Crystal  Case  Functional  Remark  lg of the substrate-to-substrate uptake rate ratio, W(110) divided by Si3N4, T = 150 °C  lg of the substrate-to-substrate uptake rate ratio, W(110) divided by Si3N4, T = 250 °C  lg of the substrate-to-substrate uptake rate ratio, W(110) divided by Si3N4, T = 350 °C
W(110) (bare) against a-Si3N4 terminated by NH2 at 4.3 per nm² and NH at 4.3 per nm²  initial uptake of tetraisopropoxohafnium after the inhibitor bis(dimethylamino)dimethylsilane (100 Pa; a full layer wherever it stays), precursor gas at 10 Pa  transition-state theory on rev-vdW-DF2//r2SCAN+rVV10 (no better than guessing on published processes)  this method missed its lab check on sticking probabilities; first steps on ideal surfaces, not a film's selectivity; one patch of a glass that a learned potential made; the slab has a lower form; this approach missed its lab check on selectivity; uptake on W(110) may be too high  -16.8  -14.1  -11.9